- ThCr2Si2-type Co₂Si₂Sm: r²SCAN root-mean-square Fermi speed ⟨v_F²⟩^(1/2) 4.61 10⁵ m/s, ħω_p,a 3.42 eV, plasma frequency along the b axis 3.42 eV, intraband plasma frequency for c-axis polarisation 5.12 eV
- Ta2ReAl3 [P63/mmc]: r²SCAN root-mean-square Fermi speed ⟨v_F²⟩^(1/2) 3.63 10⁵ m/s, ħω_p,a 2.70 eV, plasma frequency along the b axis 2.70 eV, intraband plasma frequency for c-axis polarisation 2.45 eV
- HfFeAl [Imma]: r²SCAN root-mean-square Fermi speed ⟨v_F²⟩^(1/2) 4.14 10⁵ m/s, ħω_p,a 4.11 eV, plasma frequency along the b axis 3.05 eV, intraband plasma frequency for c-axis polarisation 4.41 eV
- Ni₅Zr [P6/mmm, #191]: r²SCAN root-mean-square Fermi speed ⟨v_F²⟩^(1/2) 3.13 10⁵ m/s, ħω_p,a 3.86 eV, plasma frequency along the b axis 3.86 eV, intraband plasma frequency for c-axis polarisation 4.61 eV
- ReRh [Pnma]: r²SCAN root-mean-square Fermi speed ⟨v_F²⟩^(1/2) 4.05 10⁵ m/s, ħω_p,a 4.56 eV, plasma frequency along the b axis 3.92 eV, intraband plasma frequency for c-axis polarisation 3.83 eV
- Ni₂₅Si₉ [P-3, #147]: r²SCAN root-mean-square Fermi speed ⟨v_F²⟩^(1/2) 1.99 10⁵ m/s, ħω_p,a 2.47 eV, plasma frequency along the b axis 2.47 eV, intraband plasma frequency for c-axis polarisation 2.00 eV
- Al₃CuHfTa [R3m, #160]: r²SCAN root-mean-square Fermi speed ⟨v_F²⟩^(1/2) 3.38 10⁵ m/s, ħω_p,a 2.79 eV, plasma frequency along the b axis 2.79 eV, intraband plasma frequency for c-axis polarisation 2.65 eV
- AlNiTi [Imma, #74]: r²SCAN root-mean-square Fermi speed ⟨v_F²⟩^(1/2) 3.29 10⁵ m/s
- Co₃SiW₂ Laves phase: r²SCAN root-mean-square Fermi speed ⟨v_F²⟩^(1/2) 2.12 10⁵ m/s, ħω_p,a 2.66 eV, plasma frequency along the b axis 2.66 eV, intraband plasma frequency for c-axis polarisation 3.32 eV
- Al₂CoReTa₂ [C2/m, #12]: r²SCAN root-mean-square Fermi speed ⟨v_F²⟩^(1/2) 3.41 10⁵ m/s, ħω_p,a 3.61 eV, plasma frequency along the b axis 3.60 eV, intraband plasma frequency for c-axis polarisation 3.76 eV
- CeNi₅ [P6/mmm, #191]: r²SCAN root-mean-square Fermi speed ⟨v_F²⟩^(1/2) 2.71 10⁵ m/s, ħω_p,a 3.10 eV, plasma frequency along the b axis 3.10 eV, intraband plasma frequency for c-axis polarisation 3.99 eV
- TaCoSi [Pnma]: r²SCAN root-mean-square Fermi speed ⟨v_F²⟩^(1/2) 2.23 10⁵ m/s, ħω_p,a 1.18 eV, plasma frequency along the b axis 1.75 eV, intraband plasma frequency for c-axis polarisation 1.45 eV
- Al₉Ir₃La₂ [Cmcm, #63]: r²SCAN root-mean-square Fermi speed ⟨v_F²⟩^(1/2) 4.04 10⁵ m/s, ħω_p,a 3.46 eV, plasma frequency along the b axis 3.08 eV, intraband plasma frequency for c-axis polarisation 2.13 eV
- Ir₂W [Pbcm, #57]: r²SCAN root-mean-square Fermi speed ⟨v_F²⟩^(1/2) 3.17 10⁵ m/s, ħω_p,a 3.02 eV, plasma frequency along the b axis 3.59 eV, intraband plasma frequency for c-axis polarisation 2.70 eV
- Ta2IrAl3 [P63/mmc]: r²SCAN root-mean-square Fermi speed ⟨v_F²⟩^(1/2) 3.46 10⁵ m/s, ħω_p,a 2.86 eV, plasma frequency along the b axis 2.86 eV, intraband plasma frequency for c-axis polarisation 3.96 eV
- C14 Be₂Mo: r²SCAN root-mean-square Fermi speed ⟨v_F²⟩^(1/2) 4.06 10⁵ m/s, ħω_p,a 3.33 eV, plasma frequency along the b axis 3.33 eV, intraband plasma frequency for c-axis polarisation 4.47 eV